Computed values

clean Ir(100) surface after uptake of 27.2 O atoms/nm², removal of one surface atom as IrO3(g), lateral cell area of 1.18 nm²
functional: r²SCAN+rVV10
remark: not checked against measurements; a rebuilt layer, which a real surface needn't reach; an upper bound
energy required for removal at the least strongly held site found, any ligands being taken from the surface: 5.96 eV

initially bare diamond(100), with symmetric dimers (2×1), after adsorbing 19.8 Cl per nm², removal of one surface atom as CCl4(g), 1.01 nm² cell
functional: RPBE//r²SCAN+rVV10
remark: not checked against measurements; a rebuilt layer, which a real surface needn't reach; an upper bound; r2SCAN+rVV10's magnetism here may be an artefact
energy required for removal at the least strongly held site found, any ligands being taken from the surface: -1.76 eV

initially bare tetragonal SrTiO3(001), SrO-ended, after adsorbing 2.5 HBr per nm², removal of one surface atom as H2O(g), 1.21 nm² cell
functional: rev-vdW-DF2//r²SCAN+rVV10
remark: not checked against measurements; an upper bound
energy required for removal at the least strongly held site found, any ligands being taken from the surface: 1.19 eV

initially adsorbate-free Si(111)-(2×2) with adatoms and rest atoms, bearing 7.8 adsorbed HBr per nm², removal of one surface atom as SiBr2(g), lateral cell area of 1.53 nm²
functional: r²SCAN+rVV10
remark: not checked against measurements; a rebuilt layer, which a real surface needn't reach; an upper bound
energy required for removal at the least strongly held site found, any ligands being taken from the surface: 1.59 eV